We ran DFT-r2SCAN on neutral antisite Ga on the In sublattice (site 2 of 2) in ordered In$_{0.75}$Ga$_{0.25}$N (R-3m) (32-atom host supercell, chemical potentials taken from the elemental phases) and found that its defect formation energy is -0.13 eV.
We ran SOGGA on neutral antisite Sb on the Br sublattice in SrCsSbBr$_6$ (P312) (27-atom host supercell, chemical potentials taken from the elemental phases) (remark: doubtful: it includes the strain energy of another functional's geometry) and found that its defect formation energy is 3.87 eV.
When neutral antisite Si on the Te sublattice in La$_5$Si$_2$Te (Fmmm) (32-atom host supercell, chemical potentials taken from the elemental phases) is calculated with PET-OMat-S (machine-learned potential), the defect formation energy is 1.42 eV.
We ran DFT-r2SCAN on a neutral vacancy on the B sublattice in Ni$_2$RhScB (P4/mmm) (30-atom host supercell, chemical potentials taken from the elemental phases) and found that its defect formation energy is -0.69 eV.
When a neutral vacancy on the O sublattice (4-fold site) in TaCrSr$_2$O$_6$ (I4/m) (30-atom host supercell, chemical potentials taken from the elemental phases) is calculated with DFT-r2SCAN (remark: not the ground state), the defect formation energy is 6.17 eV.
We ran PET-MAD-S 1.6 (machine-learned potential) on neutral antisite Ca on the Bi sublattice in Bi$_3$Ca$_5$O$_{12}$ (P-62m) (40-atom host supercell, chemical potentials taken from the elemental phases) and found that its defect formation energy is -1.40 eV.
When the neutral H interstitial in BiAu$_7$ (Fm-3m) (32-atom simulation cell, Au-rich chemical potentials) is calculated with DFT-r2SCAN, the defect formation energy is 0.74 eV.
When a neutral vacancy on the Ta sublattice in potassium tantalate (KTaO$_3$) (Cmmm) (40-atom host supercell, chemical potentials taken from the elemental phases) is calculated with DFT-PBEsol, the defect formation energy is 13.68 eV.